Computed values

| formula | symmetry | theory | remark | result |
|---|---|---|---|---|
| Pb3Zn3Te5Se | Cm | DFT (LDA) | - | calculated E_gap 0.42 eV |
| ZnCdGa4O8 | F-43m | DFT-r2SCAN | - | volume 11.0 Å3/atom |
| LiTlHfF6 | P312 | r²SCAN+rVV10 | - | E_form -3.41 eV per atom |
| Y4ScAlN6 | C2/m | AM05 | - | E_form -1.75 eV per atom |
| Cd5S4Se | Imm2 | RS-DDH | - | calculated E_gap 2.04 eV |
| VO2(R) | - | DFT-PBEsol | - | total magnetic moment per atom 0.33 μB per atom |
| VPt | P2_1/m | DFT-HSE06 | - | calculated E_gap 0.00 eV |
| ZnCdO2 | P-6m2 | HSE12s | doubtful: the cell and its end members may not have kept one structure | mixing enthalpy with respect to P63/mmc CdO and P63/mmc ZnO 125.1 meV atom⁻¹ |
| Ca2SnSiAs4 | I-4 | DFT-r2SCAN | - | electron effective mass m* 0.56 m_0 |
| Ti2InAl | P4/mmm | DFT-r2SCAN | - | ρ0λ within the basal plane 8.438 10⁻¹⁶ Ω m²; c-axis resistivity scaling figure of merit (ρ0λ) 41.98 10⁻¹⁶ Ω m² |
| SrGeAs2O8 | C2/m | GW (G0W0 from HSE06) | - | calculated direct gap Eg,dir 6.508 eV |
| NbRh2Sn | I4/mmm | optPBE-vdW | - | volume 16.6 Å3/atom |